Calculated properties

We ran r²SCAN+rVV10 on La–K co-substituted CaTiO3 perovskite, 1 La + 1 K on Ca sites in a 8-f.u. cell (lowest arrangement found, stress-free, space group R3) (remark: not checked against measurements) and found that its mean bond length of Ca is 2.452 Å, its shortest bond of Ca is 2.318 Å, its effective coordination number of Ca is 7.1, its largest displacement of Ca from its ideal site is 0.33 Å, its mean bond length of La is 2.658 Å and its shortest bond of La is 2.591 Å.